Task: estimate the r²SCAN result for C substituting for N (6-fold site) in Ba2VN3 (Cmcm) (1 in 18).
Answer: net spin magnetic moment per cell 1 Bohr magnetons and highest spin moment of any atom 0.368 Bohr magnetons